DFT results

## an isolated pair of neutral Mg and Co atoms, lowest electronic state found, classical scattering by the repulsive part of the potential, by centre-of-mass energy
scalar-relativistic PBE0 results
remark: not checked against measurements
σMT(E = 100 eV): 2.78 Å²
σMT(E = 300 eV): 1.63 Å²
σMT(E = 1000 eV): 0.763 Å²
σMT(E = 3000 eV): 0.351 Å²

## isolated system of one neutral chlorine atom and one neutral scandium atom, lowest-lying state found, classical elastic scattering, repulsive part of the interaction, vs. relative kinetic energy
scalar-relativistic r²SCAN results
remark: not checked against measurements
σMT(E = 100 eV): 3.38 Å²
σMT(E = 300 eV): 1.97 Å²
σMT(E = 1000 eV): 0.909 Å²
σMT(E = 3000 eV): 0.399 Å²

## an isolated pair of neutral Ne and Cl atoms, lowest electronic state found, classical scattering by the repulsive part of the potential, by centre-of-mass energy
scalar-relativistic PBE0 results
remark: not checked against measurements
σMT(E = 100 eV): 2.31 Å²
σMT(E = 300 eV): 1.31 Å²
σMT(E = 1000 eV): 0.601 Å²
σMT(E = 3000 eV): 0.238 Å²

## isolated system of one neutral silicon atom and one neutral arsenic atom, lowest-lying state found, classical elastic scattering, repulsive part of the interaction, vs. relative kinetic energy
scalar-relativistic LDA results
remark: not checked against measurements
σMT(E = 100 eV): 3.25 Å²
σMT(E = 300 eV): 1.88 Å²
σMT(E = 1000 eV): 0.960 Å²
σMT(E = 3000 eV): 0.445 Å²

## an isolated pair of neutral Mn and Ta atoms, lowest electronic state found, classical scattering by the repulsive part of the potential, by centre-of-mass energy
scalar-relativistic ωB97M-V results
remark: not checked against measurements
σMT(E = 100 eV): 3.78 Å²
σMT(E = 300 eV): 2.54 Å²
σMT(E = 1000 eV): 1.50 Å²
σMT(E = 3000 eV): 0.831 Å²

## isolated system of one neutral tungsten atom and one neutral gold atom, lowest-lying state found, classical elastic scattering, repulsive part of the interaction, vs. relative kinetic energy
scalar-relativistic r²SCAN results
remark: not checked against measurements
σMT(E = 100 eV): 5.48 Å²
σMT(E = 300 eV): 3.68 Å²
σMT(E = 1000 eV): 2.22 Å²
σMT(E = 3000 eV): 1.31 Å²

## isolated system of one neutral antimony atom and one neutral mercury atom, lowest-lying state found, classical elastic scattering, repulsive part of the interaction, vs. relative kinetic energy
scalar-relativistic CCSD(T) results
remark: not checked against measurements
σMT(E = 100 eV): 5.87 Å²
σMT(E = 300 eV): 3.91 Å²

## isolated system of one neutral copper atom and one neutral antimony atom, lowest-lying state found, classical elastic scattering, repulsive part of the interaction, vs. relative kinetic energy
scalar-relativistic MP2 results
remark: not checked against measurements
σMT(E = 100 eV): 4.35 Å²
σMT(E = 300 eV): 2.82 Å²

## an isolated pair of neutral Si and Ti atoms, lowest electronic state found, classical scattering by the repulsive part of the potential, by centre-of-mass energy
scalar-relativistic CCSD(T) results
remark: not checked against measurements; a point of its curve is missing; less sure, as one determinant describes the pair poorly
σMT(E = 100 eV): 3.18 Å²
σMT(E = 300 eV): 1.84 Å²
σMT(E = 1000 eV): 0.808 Å²
σMT(E = 3000 eV): 0.359 Å²

## isolated system of one neutral tin atom and one neutral platinum atom, lowest-lying state found, classical elastic scattering, repulsive part of the interaction, vs. relative kinetic energy
scalar-relativistic LDA results
remark: not checked against measurements
σMT(E = 100 eV): 5.59 Å²
σMT(E = 300 eV): 3.73 Å²
σMT(E = 1000 eV): 2.16 Å²
σMT(E = 3000 eV): 1.22 Å²

## an isolated pair of neutral Zn and Ir atoms, lowest electronic state found, classical scattering by the repulsive part of the potential, by centre-of-mass energy
scalar-relativistic r²SCAN results
remark: not checked against measurements
σMT(E = 100 eV): 4.43 Å²
σMT(E = 300 eV): 2.86 Å²
σMT(E = 1000 eV): 1.64 Å²
σMT(E = 3000 eV): 0.930 Å²

## isolated system of one neutral chromium atom and one neutral yttrium atom, lowest-lying state found, classical elastic scattering, repulsive part of the interaction, vs. relative kinetic energy
scalar-relativistic PBE0 results
remark: not checked against measurements
σMT(E = 100 eV): 3.76 Å²
σMT(E = 300 eV): 2.39 Å²
σMT(E = 1000 eV): 1.32 Å²
σMT(E = 3000 eV): 0.662 Å²

## an isolated pair of neutral Ni and Hf atoms, lowest electronic state found, classical scattering by the repulsive part of the potential, by centre-of-mass energy
scalar-relativistic r²SCAN results
remark: not checked against measurements
σMT(E = 100 eV): 3.92 Å²
σMT(E = 300 eV): 2.60 Å²
σMT(E = 1000 eV): 1.54 Å²
σMT(E = 3000 eV): 0.866 Å²

## an isolated pair of neutral Ar and Sc atoms, lowest electronic state found, classical scattering by the repulsive part of the potential, by centre-of-mass energy
scalar-relativistic r²SCAN results
remark: not checked against measurements
σMT(E = 100 eV): 3.58 Å²
σMT(E = 300 eV): 2.00 Å²
σMT(E = 1000 eV): 0.938 Å²
σMT(E = 3000 eV): 0.413 Å²

## isolated system of one neutral helium atom and one neutral titanium atom, lowest-lying state found, classical elastic scattering, repulsive part of the interaction, vs. relative kinetic energy
scalar-relativistic CCSD(T) results
remark: not checked against measurements
σMT(E = 100 eV): 1.24 Å²
σMT(E = 300 eV): 0.575 Å²
σMT(E = 1000 eV): 0.215 Å²
σMT(E = 3000 eV): 0.0674 Å²

## an isolated pair of neutral Cl and Ni atoms, lowest electronic state found, classical scattering by the repulsive part of the potential, by centre-of-mass energy
scalar-relativistic ωB97M-V results
remark: not checked against measurements
σMT(E = 100 eV): 2.92 Å²
σMT(E = 300 eV): 1.77 Å²
σMT(E = 1000 eV): 0.947 Å²
σMT(E = 3000 eV): 0.449 Å²

## isolated system of one neutral krypton atom and one neutral ruthenium atom, lowest-lying state found, classical elastic scattering, repulsive part of the interaction, vs. relative kinetic energy
scalar-relativistic r²SCAN results
remark: not checked against measurements
σMT(E = 100 eV): 4.68 Å²
σMT(E = 300 eV): 3.00 Å²
σMT(E = 1000 eV): 1.64 Å²
σMT(E = 3000 eV): 0.858 Å²

## Ir + Ir system (two neutral atoms in free space), lowest-lying state found, classical elastic scattering, repulsive part of the interaction, vs. relative kinetic energy
scalar-relativistic LDA results
remark: not checked against measurements
σMT(E = 100 eV): 5.17 Å²
σMT(E = 300 eV): 3.62 Å²
σMT(E = 1000 eV): 2.22 Å²
σMT(E = 3000 eV): 1.31 Å²

## isolated system of one neutral cobalt atom and one neutral rubidium atom, lowest-lying state found, classical elastic scattering, repulsive part of the interaction, vs. relative kinetic energy
scalar-relativistic ωB97M-V results
remark: not checked against measurements
σMT(E = 100 eV): 3.70 Å²
σMT(E = 300 eV): 2.35 Å²
σMT(E = 1000 eV): 1.33 Å²
σMT(E = 3000 eV): 0.677 Å²

## isolated system of one neutral fluorine atom and one neutral rhenium atom, lowest-lying state found, classical elastic scattering, repulsive part of the interaction, vs. relative kinetic energy
scalar-relativistic PBE0 results
remark: not checked against measurements
σMT(E = 100 eV): 2.91 Å²
σMT(E = 300 eV): 1.82 Å²
σMT(E = 1000 eV): 0.980 Å²
σMT(E = 3000 eV): 0.485 Å²

## isolated system of one neutral indium atom and one neutral tin atom, lowest-lying state found, classical elastic scattering, repulsive part of the interaction, vs. relative kinetic energy
scalar-relativistic r²SCAN results
remark: not checked against measurements
σMT(E = 100 eV): 5.44 Å²
σMT(E = 300 eV): 3.58 Å²
σMT(E = 1000 eV): 2.02 Å²
σMT(E = 3000 eV): 1.10 Å²

## an isolated pair of neutral He and Y atoms, lowest electronic state found, classical scattering by the repulsive part of the potential, by centre-of-mass energy
scalar-relativistic LDA results
remark: not checked against measurements
σMT(E = 100 eV): 1.66 Å²
σMT(E = 300 eV): 0.810 Å²
σMT(E = 1000 eV): 0.306 Å²
σMT(E = 3000 eV): 0.105 Å²

## isolated system of one neutral nickel atom and one neutral rhenium atom, lowest-lying state found, classical elastic scattering, repulsive part of the interaction, vs. relative kinetic energy
scalar-relativistic CCSD(T) results
remark: not checked against measurements; less sure, as one determinant describes the pair poorly
σMT(E = 100 eV): 4.07 Å²

## isolated system of one neutral rubidium atom and one neutral tungsten atom, lowest-lying state found, classical elastic scattering, repulsive part of the interaction, vs. relative kinetic energy
scalar-relativistic PBE0 results
remark: not checked against measurements
σMT(E = 100 eV): 5.11 Å²
σMT(E = 300 eV): 3.25 Å²
σMT(E = 1000 eV): 1.83 Å²
σMT(E = 3000 eV): 1.01 Å²

## isolated system of one neutral neon atom and one neutral sodium atom, lowest-lying state found, classical elastic scattering, repulsive part of the interaction, vs. relative kinetic energy
scalar-relativistic PBE0 results
remark: not checked against measurements
σMT(E = 100 eV): 2.25 Å²
σMT(E = 300 eV): 1.05 Å²
σMT(E = 1000 eV): 0.437 Å²
σMT(E = 3000 eV): 0.172 Å²

## isolated system of one neutral fluorine atom and one neutral manganese atom, lowest-lying state found, classical elastic scattering, repulsive part of the interaction, vs. relative kinetic energy
scalar-relativistic LDA results
remark: not checked against measurements
σMT(E = 100 eV): 2.13 Å²
σMT(E = 300 eV): 1.22 Å²
σMT(E = 1000 eV): 0.616 Å²
σMT(E = 3000 eV): 0.270 Å²

## isolated system of one neutral arsenic atom and one neutral barium atom, lowest-lying state found, classical elastic scattering, repulsive part of the interaction, vs. relative kinetic energy
scalar-relativistic PBE0 results
remark: not checked against measurements
σMT(E = 100 eV): 5.29 Å²
σMT(E = 300 eV): 3.24 Å²
σMT(E = 1000 eV): 1.76 Å²
σMT(E = 3000 eV): 0.921 Å²

## isolated system of one neutral antimony atom and one neutral lutetium atom, lowest-lying state found, classical elastic scattering, repulsive part of the interaction, vs. relative kinetic energy
scalar-relativistic PBE0 results
remark: not checked against measurements
σMT(E = 100 eV): 5.59 Å²
σMT(E = 300 eV): 3.57 Å²
σMT(E = 1000 eV): 2.03 Å²
σMT(E = 3000 eV): 1.14 Å²

## isolated system of one neutral nitrogen atom and one neutral potassium atom, lowest-lying state found, classical elastic scattering, repulsive part of the interaction, vs. relative kinetic energy
scalar-relativistic LDA results
remark: not checked against measurements
σMT(E = 100 eV): 2.00 Å²
σMT(E = 300 eV): 1.16 Å²
σMT(E = 1000 eV): 0.496 Å²
σMT(E = 3000 eV): 0.195 Å²

## isolated system of one neutral sulfur atom and one neutral silver atom, lowest-lying state found, classical elastic scattering, repulsive part of the interaction, vs. relative kinetic energy
scalar-relativistic PBE0 results
remark: not checked against measurements
σMT(E = 100 eV): 3.75 Å²
σMT(E = 300 eV): 2.35 Å²
σMT(E = 1000 eV): 1.25 Å²
σMT(E = 3000 eV): 0.605 Å²

## isolated system of one neutral calcium atom and one neutral tungsten atom, lowest-lying state found, classical elastic scattering, repulsive part of the interaction, vs. relative kinetic energy
scalar-relativistic PBE0 results
remark: not checked against measurements
σMT(E = 100 eV): 4.21 Å²
σMT(E = 300 eV): 2.64 Å²
σMT(E = 1000 eV): 1.45 Å²
σMT(E = 3000 eV): 0.762 Å²

## isolated system of one neutral manganese atom and one neutral xenon atom, lowest-lying state found, classical elastic scattering, repulsive part of the interaction, vs. relative kinetic energy
scalar-relativistic CCSD(T) results
remark: not checked against measurements
σMT(E = 100 eV): 4.69 Å²
σMT(E = 300 eV): 2.87 Å²
σMT(E = 1000 eV): 1.51 Å²